First-principles data

1. pristine Cu(111), reaction SiMe2Cl2 → SiMe2Cl* + Cl* (SiMe2Cl2 = dichlorodimethylsilane), surface cell area 0.88 nm²: optB88-vdW//r²SCAN+rVV10 (remark: not checked against measurements) reaction energy (from the separated reactants to the adsorbed products) -0.72 eV
2. amorphous WO3 with 4.1 OH per nm² (a model of tungsten's native oxide), carrying the product of MoO2(acac)2 → MoO2(acac)* + acac*, reaction MoO2(acac)* + H2 → (MoO2(acac)·H2)* (with its H-H bond parted), 1.46 nm² cell: HSE06-D3(BJ)//r²SCAN+rVV10 (remark: not checked against measurements; a spin crossing wasn't calculated; one patch of a glass that a learned potential made; the path was followed in a higher electronic state; the precursor's own reaction is doubtful) activation barrier (from the adsorbed state) 1.62 eV, transition-state energy (relative to the separated reactants) 1.53 eV
3. hydroxyl-covered hexagonal La2O3(0001) (OH coverage 10.0 nm⁻²), MoCl5 adsorbed, lateral cell area 1.20 nm², under 10 Pa of gas: transition-state theory on optB88-vdW//r²SCAN+rVV10 (remark: not checked against measurements; includes a rearrangement of the surface; the slab has a lower form; the surface has many forms, and lower ones may exist) log10 of the equilibrium fractional coverage by the intact molecule, ignoring reactions (250 °C) 0.0
4. pristine (100) surface of TiN, MoCl5 adsorbed on a full inhibitor layer of benzoic acid (bound by PhCOOH → C7H5O2* + ½ H2; 5.6 per nm²), surface cell area 1.78 nm²: optB88-vdW//r²SCAN+rVV10 (remark: not checked against measurements; the adsorbed precursor is ionized, so this holds only at about one per cell) molecular adsorption energy (negative if bound) -1.91 eV
5. amorphous HfO2 with 6.7 OH per nm², reaction O-H* + InMe3 → O-InMe2* + CH4 (InMe3 = trimethylindium) at a full inhibitor layer of butanethiol (bound by BuSH + OH* → C4H9S* + H2O; 3.3 per nm²), less one molecule per cell,, 1.19 nm² cell: optB88-vdW//r²SCAN+rVV10 (remark: not checked against measurements; one patch of a glass that a learned potential made) transition-state energy (relative to the separated reactants) -0.34 eV, activation barrier (from the adsorbed state) 0.74 eV, shift of the transition-state energy by the inhibitor (inhibited less uninhibited surface, each at its best site) 0.40 eV, reaction energy (from the separated reactants to the adsorbed products) -2.00 eV, reaction energy (from the separated reactants to the separated products) -1.78 eV
6. Mo(110), with half a layer of O in threefold hollows (2×1), reaction [C4H9S]* + Ru(EtCp)2 → EtCp* + [C4H9S]Ru(EtCp) (Ru(EtCp)2 = bis(ethylcyclopentadienyl)ruthenium) at a full inhibitor layer of butanethiol (bound by BuSH → C4H9S* + ½ H2; 5.0 per nm²), less one molecule per cell,, 1.82 nm² cell, gas at 10 Pa: transition-state theory on r²SCAN+rVV10 (remark: not checked against measurements; a higher saddle may lie on the way; from a constrained structure, not a true saddle; the reference layer relaxed to a lower form; with estimated vibrations) log10 of the net rate per site in s⁻¹, ignoring competing reactions (150 °C) -36.0, log10 of the net rate per site in s⁻¹, ignoring competing reactions (250 °C) -28.5, log10 of the net rate per site in s⁻¹, ignoring competing reactions (350 °C) -23.7
7. pristine Rh(111), HfCl4 adsorbed on a full inhibitor layer of aniline (bound by aniline → C6H6N* + ½ H2; 3.0 per nm²), surface cell area 0.99 nm²: transition-state theory on optB88-vdW//r²SCAN+rVV10 (remark: not checked against measurements; its electronic state is in doubt; r2SCAN+rVV10's magnetism here may be an artefact; with estimated vibrations) Arrhenius activation energy of molecular desorption (250 °C) 1.18 eV, log10 of the rate constant of molecular desorption in s⁻¹ (150 °C) 3.4, log10 of the rate constant of molecular desorption in s⁻¹ (250 °C) 6.1, log10 of the rate constant of molecular desorption in s⁻¹ (350 °C) 7.9
8. pristine W(110), reaction SiH(NMe2)3 → Si(NMe2)3* + H* (SiH(NMe2)3 = tris(dimethylamino)silane) at a full inhibitor layer of aniline (bound by aniline → C6H6N* + ½ H2; 2.7 per nm²), surface cell area 1.48 nm²: optB88-vdW//r²SCAN+rVV10 (remark: not checked against measurements) transition-state energy (relative to the separated reactants) 0.81 eV, activation barrier (from the adsorbed state) 1.81 eV, reaction energy (from the separated reactants to the adsorbed products) -0.94 eV